Computed values

the reaction AlH3F* + RuF4* → RuHF4* + AlH2F* on Al/Ru-terminated RuAl(110)
functional: harmonic transition-state theory on r2SCAN+rVV10//rev-vdW-DF2
remark: the same calculation in rev-vdW-DF2 missed its lab check on barriers; the energy of spin polarization is rev-vdW-DF2's; the path may rise further; only an estimate, as no saddle converged; the slab's lower magnetic state isn't used; further bonds break past the saddle
log₁₀(k<sub>1</sub>/s⁻¹), forward step, per site with θ = 1 for each adsorbed reactant, T = 200 °C: 13.0
log₁₀(k<sub>1</sub>/s⁻¹), forward step, per site with θ = 1 for each adsorbed reactant, T = 300 °C: 13.1
log₁₀(k<sub>1</sub>/s⁻¹), forward step, per site with θ = 1 for each adsorbed reactant, T = 400 °C: 13.1

reaction MoH2Cp2* → MoHCp2* + H* on Mo(111)
functional: harmonic transition-state theory on RPBE//rev-vdW-DF2
remark: an adsorbate's ring lies on the surface, and has nearly left its metal; it probably has a faster way to split
log10(k<sub>f</sub>/s⁻¹) at 200 °C: 13.0
log10(k<sub>f</sub>/s⁻¹) at 300 °C: 13.1
log10(k<sub>f</sub>/s⁻¹) at 400 °C: 13.1
log10(k<sub>rev</sub>/s⁻¹) at 300 °C, per site at unit coverages: 10.8

the reaction Ru(PhEt)* + O* → Ru* + cyclo[C(CH2CH3)CH(O)CHCHCHCH]* on Ru(10-15), PhEt: ethylbenzene
functional: harmonic transition-state theory on r2SCAN+rVV10//rev-vdW-DF2
remark: the same calculation in rev-vdW-DF2 missed its lab check on barriers; an adsorbate's ring lies on the surface, and has nearly left its metal; the barrier may be too low, as DFT didn't follow the whole path; a much lower path may exist; only an estimate, as no saddle converged
log₁₀(k<sub>1</sub>/s⁻¹), forward step, per site with θ = 1 for each adsorbed reactant, T = 200 °C: -22.5
log₁₀(k<sub>1</sub>/s⁻¹), forward step, per site with θ = 1 for each adsorbed reactant, T = 300 °C: -16.1
log₁₀(k<sub>1</sub>/s⁻¹), forward step, per site with θ = 1 for each adsorbed reactant, T = 400 °C: -11.6

conversion of adsorbed Rh(acac) into adsorbed Rh(CH<sub>3</sub>C(O)CHC(CH<sub>2</sub>)O) and adsorbed H on Rh(100), acac: acetylacetonate
functional: harmonic transition-state theory on optB88-vdW//rev-vdW-DF2
remark: the same calculation in rev-vdW-DF2 missed its lab check on barriers
log10(k<sub>f</sub>/s⁻¹) at 200 °C: 10.5
log10(k<sub>f</sub>/s⁻¹) at 300 °C: 10.9
log10(k<sub>f</sub>/s⁻¹) at 400 °C: 11.2
log10(k<sub>rev</sub>/s⁻¹) at 300 °C, per site at unit coverages: 7.2

the reaction CH3C* + O* → CH2C* + OH* on Ir(100)
functional: harmonic transition-state theory on RPBE//rev-vdW-DF2
log₁₀(k<sub>1</sub>/s⁻¹), forward step, per site with θ = 1 for each adsorbed reactant, T = 200 °C: 2.5
log₁₀(k<sub>1</sub>/s⁻¹), forward step, per site with θ = 1 for each adsorbed reactant, T = 300 °C: 4.1
log₁₀(k<sub>1</sub>/s⁻¹), forward step, per site with θ = 1 for each adsorbed reactant, T = 400 °C: 5.3
log10(k<sub>rev</sub>/s⁻¹) at 300 °C, per site at unit coverages: 6.5

reaction NiCl<sub>2</sub>* + H* → NiCl* + HCl* on Ni/Si-terminated NiSi(111) precovered with 2.6 H per nm², A = 1.16 nm²
functional: harmonic transition-state theory on rev-vdW-DF2
remark: this method missed its lab check on clean surfaces' barriers; the layer rearranges into a higher form than its reference, and a lower one may exist; it may split as it lands; the barrier may be too low, as DFT didn't follow the whole path
log₁₀(k<sub>1</sub>/s⁻¹), forward step, per site with θ = 1 for each adsorbed reactant, T = 200 °C: 1.9
log₁₀(k<sub>1</sub>/s⁻¹), forward step, per site with θ = 1 for each adsorbed reactant, T = 300 °C: 3.9
log₁₀(k<sub>1</sub>/s⁻¹), forward step, per site with θ = 1 for each adsorbed reactant, T = 400 °C: 5.4